AgMgGaSe3 in Cm; HSE06; volume: 26 Å³/atom
Zr8WMo15O64 in Cm; rev-vdW-DF2; density: 4.03 g/cm³; energy above competing phases: 17 meV/atom
ordered In0.75Al0.25P in I-42m; r²SCAN; volume: 24 Å³/atom
BaPo in Fm-3m, (100) surface; r²SCAN; ionization energy: 4.4 eV
HfSnO4 in P2/c, neutral Sn vacancy; r²SCAN; change of the net moment by a vacancy: 0.00 μB
L-LiTa3O8, Zr_Ta; the study of a defect (r2SCAN, against HSE06's band edges); dopant's formation energy in mid-gap: 0.46 eV
Cd2ZnS3 in Imm2, V_Cd^0, Cd-rich; r2SCAN+rVV10; formation energy: 4.3 eV
Hf5N4 in I4/m, (001) surface; r²SCAN; work function: 2.7 eV
(105) BiIn2Te3 surface in Immm; r2SCAN+rVV10; work function: 4.4 eV
Cd8Zn3AuTe12 in P1; r2SCAN+rVV10; density: 6.03 g/cm³; energy above competing phases: 41 meV/atom; cohesive energy: 2.51 eV/atom; states at Fermi level: 0.29 per eV per atom
La6UO12 in R-3; HSE06 (remark: or more); electron mass in HSE06, in the lightest direction: 50 mₑ; electron mass in HSE06, in the heaviest direction: 50 mₑ
NaInO2 (sodium indate) in R-3m, V_O^0; r2SCAN with the RPA's correction; energy of a vacancy of O with the RPA's correction: 4.89 eV
Zr3CuGa3 in Cmcm; r²SCAN; formation energy: -0.6 eV/atom
Pd6Au5Bi in Immm; r²SCAN; net magnetic moment: 0.0 μB/atom
K2AuP in Cmcm; r²SCAN; bulk modulus: 25 GPa
(10-12) W2Ni3Si Laves phase surface; r²SCAN; surface energy: 3.2 J/m2
Sr5Ga2Bi in I4/mcm; r2SCAN+rVV10; largest atomic moment: 0.09 μB; magnetisation: 0.09 T; size of the spin polarisation at Fermi level: 40 %
ordered Sr0.5Ca0.5O2 in C2/m; r2SCAN+rVV10; formation energy: -2.2 eV/atom
InGeSe3 in P-31m; DD-r2SCANH with spin-orbit coupling; computed band gap: 1.6 eV
(010) NaCuHf2Se5 surface in Cmcm; r²SCAN; surface energy: 0.2 J/m2
V11Al4 in P42/mnm; r²SCAN; net magnetic moment: 0.0 μB/atom
(110) Gd3GaN surface in Pm-3m; r²SCAN; work function: 2.7 eV
ordered In0.25Ga0.75N in Cm, Pt_In; the study of a defect (r2SCAN, against HSE06's band edges); defect's formation energy in mid-gap, under the growth that favours it: 5.70 eV
NiSi2 (nickel disilicide) in Fm-3m, (331) facet, spin-paired calculation; r²SCAN; work function: 4.8 eV; vs observed: NiSi2 (Fm-3m): work function = 5.03 eV
GeAsSe in Pnna; r2SCAN+rVV10; density: 4.88 g/cm³; energy above competing phases: -23 meV/atom; cohesive energy: 3.48 eV/atom; vs observed: density = 5.03 g/cm³ (X-ray density, X-ray diffraction)
(110) LiRh2Bi surface in Fm-3m; r²SCAN; work function: 4.2 eV
La16Cu15CdSb32 in I-42m, no spin; r2SCAN+rVV10; formation energy: -0.8 eV/atom
CuAu-ordered Ga0.5Al0.5As; r2SCAN+rVV10; density: 4.53 g/cm³; energy above competing phases: 4 meV/atom; cohesive energy: 3.74 eV/atom
NdRhCl in R-3m; rev-vdW-DF2; density: 6.22 g/cm³; energy above competing phases: 72 meV/atom; states at Fermi level: 0.13 per eV per atom
KCdAs in P4/nmm; r²SCAN; formation energy: -0.6 eV/atom
Nb2NiS5 in Cmcm; r2SCAN+rVV10; volume: 20 Å³/atom
Cd6SiTe8 in F-43m; HSE06; computed band gap: 0.9 eV